Within PBE0-D3(BJ), gaseous TeH(OtBu) is found to have a Te-H bond distance, center to ligand of 1.668 Å, a Te-O bond distance, center to ligand of 1.958 Å, a q(Te) of the central atom, IAO of 0.44 e and a Bader partial charge on the Te centre of 0.78 e.

Within PBE0-D3(BJ), gaseous TeH(NHMe) is found to have a Te-H bond distance, center to ligand of 1.677 Å, a Te-N bond distance, center to ligand of 2.013 Å, a q(Te) of the central atom, IAO of 0.32 e and a Bader partial charge on the Te centre of 0.66 e.